DFT results

r²SCAN run on NiCo₂O₄ (nickel cobaltite) [I4₁/amd], point defect Pt_Ni, site fraction 1/4 (remark: doubtful: the cells may be in different spin or electronic states, so their differences needn't come from the stated change) finished: N(E) within ~0.4 eV of EF = 0.387 states/eV per atom, spin polarization near EF = -48.76 %, net spin magnetisation per cell = 4.006 μB
r²SCAN run on CIn₂Y₆ [Fm-3m] finished: N(E) within ~0.4 eV of EF = 0.673 states/eV per atom
r2SCAN+D3(BJ)-ATM run on AgAu₄Cu₃Sn₄ [C2/m] finished: N(E) within ~0.4 eV of EF = 0.288 states/eV per atom
GGA-PBEsol run on As₄La₂Ni₃Pd [P-4m2] (remark: doubtful: the average over energy may be far from the value at the Fermi level itself, and can even change the other way) finished: N(E) within ~0.4 eV of EF = 0.471 states/eV per atom
r2SCAN+rVV10 run on CrTa₅ [Cmmm], point defect v_Cr⁰, 24 atoms per supercell finished: N(E) within ~0.4 eV of EF = 1.087 states/eV per atom
GGA-PBEsol run on Al₃FeNi₄ [Cmmm] (remark: not the ground state) finished: N(E) within ~0.4 eV of EF = 0.746 states/eV per atom, spin polarization near EF = -36.55 %, maximum local spin moment = 2.561 μB, E_MCA (positive: easy axis, negative: easy plane) = -0.042 meV per atom, E_MCA/V (easy axis positive) = -0.578 MJ/m³, μ_orb of the most magnetic element = 0.058 μB
r2SCAN-L run on N₃Ta₂W [P3], point defect Sb_W, site fraction 1/6 finished: N(E) within ~0.4 eV of EF = 0.302 states/eV per atom
optB88-vdW run on CoScSn₄ [Fmmm], point defect Rh_Co, site fraction 1/4 finished: N(E) within ~0.4 eV of EF = 0.540 states/eV per atom